1. CoSeBr (Pmmn), freestanding sheet, 1-layer slab: rVV10 work function 5.8 eV
2. NbWMo3 (I4mm), (100) surface, 11.1 Å film: rev-vdW-DF2 work function 3.8 eV
3. (100) Ni2AuCu surface (I-4m2), t_film = 5.5 Å: HSE06 (remark: doubtful) work function 4.3 eV
4. NiAuSnSb (P3m1), (11-20) surface, 10.3 Å film: HISS+SOC work function 4.8 eV
5. (10-10) Zr3Co2PtAl3 surface (P-62m), t_film = 12.0 Å: HSE06 work function 3.8 eV
6. (110) Au2Al surface (Fm-3m), t_film = 4.2 Å: r2SCAN+SOC (remark: doubtful) work function 4.8 eV
7. Zr3O, film, in (10-10) orientation,, thickness ≈ 8 Å, C substituted for the outermost O: PBEsol work function 3.2 eV
8. (101) α″-Fe8N surface, t_film = 16.5 Å: PBEsol work function 5.0 eV
9. Co3Cu, film, in (11-20) orientation,, film thickness ~7 Å, {110}-oriented with respect to the parent cubic axes, Pd in place of the outermost Cu: AM05 work function 4.1 eV
10. WVS4 (Cm), sheet, 1 layer: r2SCAN+D3(BJ) work function 6.0 eV
11. TaWMo3 (Cm), (010) surface, 4.5 Å film: PBEsol work function 4.5 eV
12. (11-20) CoCu6Al surface (R-3m), t_film = 6.0 Å: r2SCAN work function 4.8 eV
13. (0001) La2Pd6B surface (R-3m), t_film = 5.1 Å: r2SCAN+SOC (remark: doubtful) work function 3.5 eV
14. (100) V2HfMoO8 surface (Cmm2), t_film = 9.8 Å: PBEsol work function 5.0 eV
15. Ti5In (Amm2), (010) surface, 5.9 Å film: PBEsol (remark: doubtful: the cells may differ in a second way, such as a distortion that only some of them made, so their differences needn't come from the stated change) work function 3.9 eV
16. niobium ditelluride (P-6m2), freestanding sheet, 2-layer stack: rVV10 work function 5.2 eV
17. Ag2GaS3 (Cc), (010) surface, 12.0 Å film: r2SCAN-L work function 6.0 eV
18. (010) tungsten diphosphide surface (C2/m), t_film = 9.4 Å: SOGGA work function 4.8 eV
19. (010) Pd4CuSn surface (C2/m), t_film = 4.3 Å: AM05 work function 4.5 eV
20. RhSb (Pnma), (001) surface, 6.3 Å film: r2SCAN (remark: doubtful) work function 4.7 eV
21. (001) Ag4Al7 surface (C2/m), t_film = 13.1 Å: r2SCAN work function 4.3 eV
22. CaMn2NP, film, in (100) orientation,, approximately 7 Å thick, indexed in the ordered unit cell, with Ni on the outermost Mn sites: r2SCAN (remark: doubtful) work function 3.9 eV
23. (010) MoSi3C4 surface (Cm), t_film = 7.7 Å: HSE06 work function 4.6 eV
24. (10-11) AuAg4 surface (R-3m), t_film = 9.9 Å: PBEsol work function 4.5 eV
25. (11-20) BaSrCuGe surface (R3m), t_film = 8.6 Å: r2SCAN work function 2.6 eV
26. (010) V3C surface (Pnma), t_film = 6.5 Å: HSE06 work function 4.1 eV
27. (110) MgNb2Ir3 surface (P4/mmm), t_film = 8.2 Å: PBEsol work function 4.5 eV
28. (010) Ta2NbAsP2 surface (Amm2), t_film = 10.0 Å: r2SCAN+D3(BJ)-ATM+SOC work function 4.3 eV
29. (10-10) LaScNi2Ga2 surface (P-3m1), t_film = 3.7 Å: r2SCAN+rVV10 work function 4.4 eV
30. ZrTaSi, film, in (001) orientation,, approximately 7 Å thick, indexed in the ordered unit cell, with Hf on the outermost Zr sites: HSE06 work function 3.3 eV
31. PdNiCu4, (110) film, about 9 Å thick, with Zn for the outermost Cu: r2SCAN work function 4.6 eV
32. (001) VAl12 surface (Im-3), t_film = 7.5 Å: r2SCAN+rVV10 work function 4.2 eV